## CuAgO3 (C2)
PBEsol+DMFT results
largest local d moment surviving at long times in the paramagnet: 0.025 Bohr magnetons
largest instantaneous d-electron local moment: 0.830 Bohr magnetons

## FeIn2 (Fddd, no. 70)
PBEsol+DMFT results
remark: not the ground state
largest local d moment surviving at long times in the paramagnet: 1.411 Bohr magnetons
largest instantaneous d-electron local moment: 2.175 Bohr magnetons

## MnFeSi2 (P4/mmm)
PBEsol+DMFT results
largest local d moment surviving at long times in the paramagnet: 0.321 Bohr magnetons
largest instantaneous d-electron local moment: 1.787 Bohr magnetons
m*/m_band: 1.346

## Ru2Co3Ga (Cmmm, no. 65)
PBEsol+DMFT results
largest local d moment surviving at long times in the paramagnet: 0.598 Bohr magnetons
largest instantaneous d-electron local moment: 1.577 Bohr magnetons
m*/m_band: 1.804

## Hf4MnCu (P4/mmm), -1% uniaxial strain along [100]
PBEsol+DMFT results
largest local d moment surviving at long times in the paramagnet: 0.812 Bohr magnetons
largest instantaneous d-electron local moment: 1.961 Bohr magnetons
m*/m_band: 1.372

## RuPtCuAl3 (Pmm2)
PBEsol+DMFT results
largest local d moment surviving at long times in the paramagnet: 0.632 Bohr magnetons
largest instantaneous d-electron local moment: 1.616 Bohr magnetons
m*/m_band: 1.456

## Ru6CoCu (Pm-3), on the lattice of Ru6CoAg
PBEsol+DMFT results
largest local d moment surviving at long times in the paramagnet: 0.804 Bohr magnetons
largest instantaneous d-electron local moment: 1.678 Bohr magnetons
m*/m_band: 1.629

## MnNi3Co2 (Amm2, no. 38)
PBEsol+DMFT results
largest local d moment surviving at long times in the paramagnet: 2.414 Bohr magnetons
largest instantaneous d-electron local moment: 2.958 Bohr magnetons

## L21 TiFe2Ga, (001)-plane biaxial strain: +1.5%
PBEsol+DMFT results
largest local d moment surviving at long times in the paramagnet: 0.640 Bohr magnetons
largest instantaneous d-electron local moment: 1.868 Bohr magnetons
m*/m_band: 1.783

## TiCoIrAl (P4222, no. 93)
PBEsol+DMFT results
largest local d moment surviving at long times in the paramagnet: 0.624 Bohr magnetons
largest instantaneous d-electron local moment: 1.565 Bohr magnetons
m*/m_band: 1.940

## PdTeO3 (P21/m, no. 11), (001)-plane biaxial strain: -1%
PBEsol+DMFT results
largest local d moment surviving at long times in the paramagnet: 0.000 Bohr magnetons
largest instantaneous d-electron local moment: 0.799 Bohr magnetons

## Ba2SrRuO6 (Fm-3m, no. 225)
PBEsol+DMFT results
largest local d moment surviving at long times in the paramagnet: 1.485 Bohr magnetons
largest instantaneous d-electron local moment: 2.128 Bohr magnetons
m*/m_band: 2.265

## CrPt4CoP (P4/mmm, no. 123)
PBEsol+DMFT results
largest local d moment surviving at long times in the paramagnet: 3.240 Bohr magnetons
largest instantaneous d-electron local moment: 3.549 Bohr magnetons

## V6NO (R-3, no. 148)
PBEsol+DMFT results
largest local d moment surviving at long times in the paramagnet: 0.233 Bohr magnetons
largest instantaneous d-electron local moment: 1.883 Bohr magnetons
m*/m_band: 1.368

## V4SSe6Te (Cm)
PBEsol+DMFT results
largest local d moment surviving at long times in the paramagnet: 0.636 Bohr magnetons
largest instantaneous d-electron local moment: 1.906 Bohr magnetons
m*/m_band: 1.617

## Ru3Ir2NiAl2 (P4/mmm, no. 123)
PBEsol+DMFT results
largest local d moment surviving at long times in the paramagnet: 0.141 Bohr magnetons
largest instantaneous d-electron local moment: 1.586 Bohr magnetons
m*/m_band: 1.130

## TiNiCo2 (P4/mmm), at 7.5 GPa
PBEsol+DMFT results
largest local d moment surviving at long times in the paramagnet: 0.329 Bohr magnetons
largest instantaneous d-electron local moment: 1.615 Bohr magnetons
m*/m_band: 1.591

## Cr3Si-type V3Ge
PBEsol+DMFT results
largest local d moment surviving at long times in the paramagnet: 0.301 Bohr magnetons
largest instantaneous d-electron local moment: 1.889 Bohr magnetons
m*/m_band: 1.322

## CrCl6 (P-31m, no. 162), in the unit cell of MoCl6
PBEsol+DMFT results
largest local d moment surviving at long times in the paramagnet: 1.485 Bohr magnetons
largest instantaneous d-electron local moment: 2.418 Bohr magnetons
m*/m_band: 1.570

## Co3Ni4 (R3, no. 146), strained +3% in shear between [1-100] and [0001]
PBEsol+DMFT results
largest local d moment surviving at long times in the paramagnet: 0.984 Bohr magnetons
largest instantaneous d-electron local moment: 1.664 Bohr magnetons
m*/m_band: 2.385

## hexagonal Mn3Sn
PBEsol+DMFT results
largest local d moment surviving at long times in the paramagnet: 3.471 Bohr magnetons
largest instantaneous d-electron local moment: 3.631 Bohr magnetons

## ordered Ta0.5Nb0.5N (Pc, no. 7)
PBEsol+DMFT results
largest local d moment surviving at long times in the paramagnet: 0.015 Bohr magnetons
largest instantaneous d-electron local moment: 1.568 Bohr magnetons

## CoCr2Se4 (C2/m, no. 12), (001) biaxial strain, ε∥ = +3%, ε⊥ = 0
PBEsol+DMFT results
largest local d moment surviving at long times in the paramagnet: 3.193 Bohr magnetons
largest instantaneous d-electron local moment: 3.436 Bohr magnetons

## NbRu5NiAl5 (I-4m2, no. 119)
PBEsol+DMFT results
largest local d moment surviving at long times in the paramagnet: 0.079 Bohr magnetons
largest instantaneous d-electron local moment: 1.653 Bohr magnetons
m*/m_band: 1.147

## Co4ZnAl3 (P4/mmm, no. 123)
PBEsol+DMFT results
largest local d moment surviving at long times in the paramagnet: 0.118 Bohr magnetons
largest instantaneous d-electron local moment: 1.332 Bohr magnetons
m*/m_band: 1.410

## L12 Fe3Ga (Pm-3m, no. 221), uniaxially strained by +0.75% along [111]
PBEsol+DMFT results
largest local d moment surviving at long times in the paramagnet: 1.664 Bohr magnetons
largest instantaneous d-electron local moment: 2.264 Bohr magnetons
m*/m_band: 4.339

## NiPtRu6 (P4/nmm)
PBEsol+DMFT results
largest local d moment surviving at long times in the paramagnet: 0.248 Bohr magnetons
largest instantaneous d-electron local moment: 1.605 Bohr magnetons
m*/m_band: 1.287

## Mn5Ir4 (I4/mmm, no. 139)
PBEsol+DMFT results
remark: not the ground state
largest local d moment surviving at long times in the paramagnet: 2.133 Bohr magnetons
largest instantaneous d-electron local moment: 2.830 Bohr magnetons

## MnTaSe3 (P21/m, no. 11)
PBEsol+DMFT results
largest local d moment surviving at long times in the paramagnet: 3.811 Bohr magnetons
largest instantaneous d-electron local moment: 3.942 Bohr magnetons

## KCdCrBr6 (P312, no. 149)
PBEsol+DMFT results
largest local d moment surviving at long times in the paramagnet: 3.163 Bohr magnetons
largest instantaneous d-electron local moment: 3.332 Bohr magnetons

## Mo2V2C3 (R3m, no. 160), P = 16 GPa
PBEsol+DMFT results
largest local d moment surviving at long times in the paramagnet: 0.177 Bohr magnetons
largest instantaneous d-electron local moment: 1.743 Bohr magnetons
m*/m_band: 1.163

## Co2Pt (P-3m1), +1% biaxial strain in the (0001) plane
PBEsol+DMFT results
largest local d moment surviving at long times in the paramagnet: 1.038 Bohr magnetons
largest instantaneous d-electron local moment: 1.710 Bohr magnetons
m*/m_band: 2.514